Computed values

DFT (r2SCAN) run on IrPt3Sb8 (R-3, no. 148), recoil-free γ-ray resonance absorption by iridium-193 finished: Ir isomer shift relative to Ir metal = -0.35 mm/s